Simulation summary

Formula, Space group, Case, Method, Remark, Result
Rb₂MgCl₂Br₂, "I4/mmm, No. 139", "(100) surface, film 5.0 angstroms in thickness", HSEsol, -, theoretical band gap E_g 5.24 eV
BiAs₃, "R3̄m, No. 166", "(0001) surface, film 11.0 angstroms in thickness", HSE06 hybrid DFT, -, theoretical band gap E_g 0.00 eV
Ta2WMo5, Fmmm, -, TM, -, "near-Fermi-level density of states (DOS, window half-width ≈ 0.4 eV) 0.486 states/eV per atom"
ScNiNO, "Pmmm, No. 47", -, HISS, -, theoretical largest gap near E_F 2.807 eV; theoretical energy gap between occupied and unoccupied states 2.807 eV; max. atomic spin moment m_s 1.696 μ_B
ordered In₀.₅Ga₀.₅S₀.₃₇₅Se₀.₆₂₅, "P3m1, No. 156", "point defect Gaᵢ⁰, cell size N_atoms = 48", rVV10, -, largest displacement of a host atom 0.422 Å
K2Al2SeS3, P1, -, MN12-SX, -, theoretical band gap E_g 3.79 eV
D022 VPd₃, "I4/mmm, No. 139", "point defect Sn_{Pd} (site 2 of 2), site fraction 1/24", GGA-PBEsol, -, "near-Fermi-level density of states (DOS, window half-width ≈ 0.4 eV) 0.859 states/eV per atom; electron spin polarization in an energy window around E_F 32.72 %; total magnetization of the cell 5.759 μ_B; max. atomic spin moment m_s 0.738 μ_B"
ordered Cs₀.₄Li₀.₆At, "C2/m, No. 12", "(010) surface, film 9.6 angstroms in thickness", HSEsol, -, theoretical band gap E_g 3.85 eV
Hf₅Fe₂Au, "I4/mcm, No. 140", "point defect Fe_{Au}⁰, relative to the pure elements, supercell of 32 atoms", r2SCAN meta-GGA, -, defect formation enthalpy ΔH_f 2.29 eV
Sc₂Pt₄AlSi, "Amm2, No. 38", -, r2SCAN+SOC, -, "near-Fermi-level density of states (DOS, window half-width ≈ 0.2 eV) 0.289 states/eV per atom"
RhCu₇, "Fm3̄m, No. 225", "point defect Hᵢ⁰, cell size N_atoms = 32", optB88-vdW, -, "near-Fermi-level density of states (DOS, window half-width ≈ 0.4 eV) 0.417 states/eV per atom"
Sr5Pt2Sn, Fmmm, "Zn substituting for Pt, 1 in 8", BEEF-vdW, doubtful: it includes the strain energy of another functional's geometry, substitutional energy 1.61 eV
Sc₄InGeC₂, "P6̄m2, No. 187", -, optB88-vdW, -, "near-Fermi-level density of states (DOS, window half-width ≈ 0.4 eV) 0.435 states/eV per atom"
CaGaAsO, "P6₃mc, No. 186", -, r2SCAN meta-GGA, doubtful: two programs disagree under PBEsol, CBM effective mass 0.29 m_0
Pt5SnSb, P4/mmm, "Bi substituting for Sb, 1 in 4", GGA-PBEsol, -, "near-Fermi-level density of states (DOS, window half-width ≈ 0.4 eV) 0.409 states/eV per atom"
IrRhNi₂Al₄, "P4/mmm, No. 123", "point defect Cu_{Ni}, site fraction 1/8", HSE06 hybrid DFT, -, "near-Fermi-level density of states (DOS, window half-width ≈ 0.4 eV) 0.267 states/eV per atom"
CaAl₂Se₄, "I422, No. 97", -, HSE06 hybrid DFT, -, theoretical band gap E_g 3.72 eV
TbRu2P2, I4/mmm, "(100) surface, 4.0 Å film", GGA-PBEsol, -, net spin moment 1.22 μ_B/atom
Mg₂Ni₃As, "P6₃/mmc, No. 194", "(101̄0) surface, film 12.9 angstroms in thickness", HSEsol, -, vacuum work function 3.99 eV
PbSn2S2Se, Cmc21, "(001) surface, 8.8 Å film", GGA-PBEsol, -, surface energy σ 0.22 J/m²
CsCl-type CoSi, Pm-3m, "Zn substituting for Co, 1 in 16", GGA-PBEsol, -, substitutional energy 2.77 eV
BaPtGe, "P2₁3, No. 198", "point defect K_{Ba}, 12.5% K doping", GGA-PBEsol, -, "near-Fermi-level density of states (DOS, window half-width ≈ 0.4 eV) 0.362 states/eV per atom"
Ni5In3, Cmmm, -, DFT-LDA, "doubtful: the average over energy may be far from the value at the Fermi level itself, and can even change the other way", "near-Fermi-level density of states (DOS, window half-width ≈ 0.4 eV) 0.592 states/eV per atom"
W₄Ir₅Zn, "P4/mmm, No. 123", "(101) surface, film 11.0 angstroms in thickness", r2SCAN+SOC, doubtful: it includes the strain energy of another functional's geometry, surface energy σ 3.31 J/m²
fergusonite LaNbO4, C2/c, "Re substituting for Nb, 1 in 4", r2SCAN meta-GGA, -, total magnetization of the cell 2 μ_B
YAl, "Cmcm, No. 63", "(001) surface, film 6.6 angstroms in thickness", rev-vdW-DF2, -, vacuum work function 3.66 eV
KInF₃, "R3̄, No. 148", -, vdW-DF, -, Voigt–Reuss–Hill shear modulus 7.23 GPa; polycrystalline Young's modulus (Hill) 20.05 GPa; single-crystal elastic constant C11 53.19 GPa; single-crystal elastic constant C12 31.36 GPa; single-crystal elastic constant C13 18.03 GPa; single-crystal elastic constant C33 36.18 GPa
ZrGe2O6, P-31m, "(11-20) surface, 9.8 Å film", SevenNet-0 (machine-learned potential), -, surface energy σ 1.05 J/m²
SrRhGe₃, "I4mm, No. 107", "(100) surface, film 6.6 angstroms in thickness", r2SCAN meta-GGA, -, surface energy σ 0.90 J/m²
Nb₂Se, "C2/m, No. 12", "(100) surface, film 20.8 angstroms in thickness", HSE06 hybrid DFT, -, theoretical band gap E_g 0.00 eV
TaReS₄, "P1̄, No. 2", "point defect Br_{S} (site 3 of 4), site fraction 1/24", rVV10, -, substitutional energy 0.06 eV
Hf₂TaGe₂, "P4/mbm, No. 127", "(101) surface, film 9.8 angstroms in thickness", optB86b-vdW, -, vacuum work function 4.09 eV